Crystal, Case, Method, Remark, Rh-O distance in the transition state (breaking bond) [Å], C-O distance in the transition state (forming bond) [Å], Magnitude of the transition state's imaginary frequency (rigid slab) [cm-1], Net Bader charge on the adsorbate in the transition state [e], Zero-point correction to the forward barrier [eV]
Langmuir–Hinshelwood step Rh(acac)2* + O* → Rh(acac)* + CH₃C(O)₂CHC(CH₃)O* over Rh(100), acac: acetylacetonate, rev-vdW-DF2, "the barrier may be too low, as DFT didn't follow the whole path; DFT didn't follow the whole path", 3.45, 1.77, 346, -1.17, 0.00